Calculated properties

Calculations on SnSi₂Ge₃ (No. 20) with DFT (PBEsol) yield an enthalpy of formation of 0.05 eV per atom.
Calculations on Y₃Fe₂B₂N₃ (No. 139) with vdW-DF2 (remark: doubtful: it includes the strain energy of another functional's geometry) yield an enthalpy of formation of -1.17 eV per atom.
With OFR2, we obtain for Y₃Au₄Ga₂ (No. 12) (remark: doubtful: it includes the strain energy of another functional's geometry) an enthalpy of formation of -0.86 eV per atom.
Calculations on Ag₄Si₂TeSe₅ (No. 8) with r2SCAN meta-GGA yield an enthalpy of formation of -0.27 eV per atom.
With HSE06 hybrid DFT, we obtain for AlIn₂Ga₃PAs₅ (No. 146) an enthalpy of formation of -0.43 eV per atom.
Calculations on SrLaSi₄ (No. 119) with MACE-MPA-0 (machine-learned potential) yield an enthalpy of formation of -0.51 eV per atom.
Calculations on VHf₂Se₄S₂ (No. 12) with rVV10 yield an enthalpy of formation of -1.15 eV per atom.
Calculations on Ba₆ZrO₈ (No. 225) with r2SCAN meta-GGA (remark: doubtful: two programs disagree under PBEsol) yield an enthalpy of formation of -3.04 eV per atom.